Simulation summary

At the GLLB-SC level, Ge3Si3N8 (R3) (-4.5% biaxial strain in the (0001) plane, other dimensions held) (remark: doubtful) shows an orientationally averaged effective hole mass (harmonic average) of 1.398 mₑ.
According to PBE, TiSn₃S₈ (R-3m) has an orientationally averaged effective hole mass (harmonic average) of 0.963 mₑ.
At the LDA level, CsNaMgSe₂ (P-4m2) shows an orientationally averaged effective hole mass (harmonic average) of 1.152 mₑ.
At the revPBE level, matlockite PbFCl (at 6 GPa) shows an orientationally averaged effective hole mass (harmonic average) of 0.844 mₑ.
According to PBE, SrCaPt₃O₈ (R3m) (-0.8% uniaxial strain along [11-20]) has an orientationally averaged effective hole mass (harmonic average) of 2.745 mₑ, an energy relative to the unstrained structure of 0.466 meV per atom and a uniaxial stress (tension positive) of -1.207 GPa.
At the PBEsol level, Al₂PCl (P3m1) shows an orientationally averaged effective hole mass (harmonic average) of 1.466 mₑ.
At the PBEsol level, gamma-Si₃N₄ (at 6 GPa) (remark: doubtful) shows an orientationally averaged effective hole mass (harmonic average) of 0.779 mₑ.
According to PBE, Zn3In2O6 (R3m) has an orientationally averaged effective hole mass (harmonic average) of 0.862 mₑ.
According to PBEsol, NaBiTiSnO₆ (R3) (-1% uniaxial strain along [11-20]) (remark: doubtful) has an orientationally averaged effective hole mass (harmonic average) of 1.515 mₑ.
At the r²SCAN level, Ag₃VO₄ (P-1) (+3% biaxial strain in the (001) plane, other dimensions held) shows an orientationally averaged effective hole mass (harmonic average) of 1.284 mₑ, an energy relative to the unstrained structure of 8.444 meV per atom and a direction-averaged in-plane stress σ_ip (positive for tension) of 2.947 GPa.
According to PBE, LiPSe₂ (Cc) (+2.4% biaxial strain in the (100) plane) has an orientationally averaged effective hole mass (harmonic average) of 0.708 mₑ, an energy relative to the unstrained structure of 3.890 meV per atom and a direction-averaged in-plane stress σ_ip (positive for tension) of 1.143 GPa.
At the r²SCAN level, BaSrTi₂O₆ (Pmm2) (remark: doubtful) shows an orientationally averaged effective hole mass (harmonic average) of 1.203 mₑ.
According to PBE, yavapaiite-type BaGeP₂O₈ (-3% uniaxial strain along [100]) (remark: doubtful) has an orientationally averaged effective hole mass (harmonic average) of 2.232 mₑ.
According to r²SCAN, Ti₂Si₃C₅ (R3m) (+2.4% biaxial strain in the (0001) plane) has an orientationally averaged effective hole mass (harmonic average) of 2.139 mₑ, an energy relative to the unstrained structure of 17.08 meV per atom and a direction-averaged in-plane stress σ_ip (positive for tension) of 9.699 GPa.
At the LDA level, HgZn5Te6 (Pm) shows an orientationally averaged effective hole mass (harmonic average) of 0.157 mₑ.
At the r²SCAN level, In₃GaSe₃S (P3m1) (+1% biaxial strain in the (0001) plane) shows an orientationally averaged effective hole mass (harmonic average) of 0.201 mₑ.
At the GFN1-xTB (tight binding) level, SiGe (R3m) (remark: doubtful: the gap is so narrow that the bands may be inverted) shows an orientationally averaged effective hole mass (harmonic average) of 0.169 mₑ.
At the PBE level, K₂Sn₂AsSb (P3m1) (-2% uniaxial strain along [1-100]) (remark: doubtful: the gap is so narrow that the bands may be inverted) shows an orientationally averaged effective hole mass (harmonic average) of 0.350 mₑ.
According to r²SCAN+rVV10, CdSnGe₂O₇ (C2) has an orientationally averaged effective hole mass (harmonic average) of 2.325 mₑ.
According to PBE, Li₂TaVO₆ (R3) (+3% uniaxial strain along [0001]) has an orientationally averaged effective hole mass (harmonic average) of 1.893 mₑ, an energy relative to the unstrained structure of 5.032 meV per atom and a uniaxial stress (tension positive) of 5.368 GPa.
According to GLLB-SC, SiTe₂ (I-42d) has an orientationally averaged effective hole mass (harmonic average) of 0.394 mₑ.
At the rev-vdW-DF2 level, MgZn₂O₃ (P3m1) (at 8 GPa) shows an orientationally averaged effective hole mass (harmonic average) of 0.646 mₑ.
According to vdW-DF, Sr₂HfSnO₆ (I4/m) (-3% uniaxial strain along [110], other dimensions held) (remark: doubtful) has an orientationally averaged effective hole mass (harmonic average) of 2.124 mₑ.
According to rev-vdW-DF2+U, MnZrO₃ (R-3) (remark: doubtful) has an orientationally averaged effective hole mass (harmonic average) of 3.372 mₑ.
According to LDA+U, Ge3TiO8 (C2/m) (on the lattice of Ge3SiO8) has an orientationally averaged effective hole mass (harmonic average) of 1.312 mₑ.
At the GLLB-SC level, spinel Hf₃N₄ shows an orientationally averaged effective hole mass (harmonic average) of 0.875 mₑ.
According to PBE, Pb₂HfSnO₆ (P4/mmm) (remark: doubtful) has an orientationally averaged effective hole mass (harmonic average) of 0.510 mₑ.
At the PBE level, CdZnGe2O6 (R3) shows an orientationally averaged effective hole mass (harmonic average) of 2.761 mₑ.
According to PBE, ferroelectric LiNbO3 (R3c) has an orientationally averaged effective hole mass (harmonic average) of 1.895 mₑ.
At the TASK level, monoclinic K₂SnCl₆ (+1.6% biaxial strain in the (010) plane) (remark: doubtful) shows an orientationally averaged effective hole mass (harmonic average) of 3.063 mₑ.
At the r²SCAN level, Cu₂PbO₂ (C2/c) (-2.25% biaxial strain in the (010) plane, other dimensions held) (remark: doubtful) shows an orientationally averaged effective hole mass (harmonic average) of 1.348 mₑ.
Experimentally, unstrained NaMnBi (PbFCl type, P4/nmm) has an ordered moment of 4.58 μB (for Mn, extrapolated to 0 K). According to PBE, NaMnBi (P4/nmm) (+0.75% biaxial strain in the (110) plane) has an orientationally averaged effective hole mass (harmonic average) of 0.252 mₑ, a maximum local spin moment of 3.723 μB, an energy relative to the unstrained structure of 0.366 meV per atom and a direction-averaged in-plane stress σ_ip (positive for tension) of 0.371 GPa.